Within r²SCAN shifted to the HSE06 gap, Ca₂AgWO₆ (P1) is found to have a computed energy difference ΔE (absorption onset minus band gap) of 0.07 eV and a photon energy at which the direct absorption coefficient reaches 10 μm⁻¹ of 1.92 eV.

Within r²SCAN+rVV10, C₁₀H₁₀O₂ (P1̄) is found to have an E_above_hull of 181 meV per atom, a cohesive energy Ec of 5.02 eV/atom and a mass density of 1.37 g/cm3.

Within r2SCAN meta-GGA, Y8RhCu2 (C2/m) is found to have a bare plasma frequency ωpl of 1.87 eV, an rms electron group velocity at EF of 2.25 ×10⁵ m/s, a figure of merit ρ0λ of 33.6 ×10⁻¹⁶ Ω m², a lowest plasma frequency ωp of 1.70 eV, a plasma frequency along the direction where it is highest of 2.04 eV and a resistivity × MFP along the best axis of 27.7 ×10⁻¹⁶ Ω m².

Ag₂VO₂(AsO₄) (P1̄) was studied in r2SCAN meta-GGA, where its dNN(V–O) equals 1.62 Å, its dNN(As–O) equals 1.68 Å and its dNN(Ag–O) equals 2.22 Å.

Within r2SCAN meta-GGA, NiB₄ (Cm) is found to have an elastic stiffness constant C44 of 140 GPa, an elastic stiffness constant C55 of 37.8 GPa, an elastic stiffness constant C66 of 161 GPa, an elastic stiffness constant C15 of 27.0 GPa, an elastic stiffness constant C25 of 20.3 GPa and an elastic stiffness constant C35 of 88.0 GPa.

TiNi₄Ga₃ (P4/mmm) was studied in r2SCAN meta-GGA, where its V/N equals 12 Å³/atom.

Zr2PtAuAl2 (P-6m2) was studied in r2SCAN meta-GGA, where its bare plasma frequency ωpl equals 4.11 eV, its rms electron group velocity at EF equals 5.14 ×10⁵ m/s, its figure of merit ρ0λ equals 15.9 ×10⁻¹⁶ Ω m², its lowest plasma frequency ωp equals 3.62 eV, its plasma frequency along the direction where it is highest equals 4.95 eV and its resistivity × MFP along the best axis equals 9.92 ×10⁻¹⁶ Ω m².

Within r2SCAN meta-GGA, Cs₂Mo₂O₅(HAsO₄)₂·H₂O (P1̄) is found to have an electron DOS effective mass of 19 m_e, a 300 K effective density of conduction-band states NC of 2e+21 cm⁻³, an energy separation between the two lowest conduction bands of 0.00 eV, a density of states effective mass of holes of 24 m_e, an effective density of states for holes at T = 300 K of 3e+21 cm⁻³ and a VB1–VB2 splitting of 0.00 eV.

Within r2SCAN meta-GGA, CaZn₆Si₂ (P4/mmm) is found to have an ε2^inter(3 eV) of 23 and an ε2^inter(5 eV) of 4.5.

Within r2SCAN meta-GGA, SrIrZn₃ (C2/m) is found to have a colour parameter L* of 77, a CIELAB red-green coordinate a* of 0.00, a CIELAB b* of 4 and a CIELAB chroma C* of 4.

Mg₂OsH₄ (Cmcm) was studied in r²SCAN with spin–orbit coupling, where its hole-band spin splitting equals 0.00 meV, its k-linear spin-splitting coefficient of the valence band equals 0.00 eV Å, its spin splitting of the conduction band equals 0.00 meV and its conduction-band spin-splitting coefficient α equals 0.00 eV Å.

Within r2SCAN meta-GGA, Zr₅Co₆Zn (Immm) is found to have an EFG Vzz (Zn) of -0.62 ×10²¹ V/m², a Zn-site field-gradient asymmetry parameter of 0.42, a magnitude of the Zn quadrupole coupling constant of 1.84 MHz and a highest Zn NQR frequency of 0.535 MHz.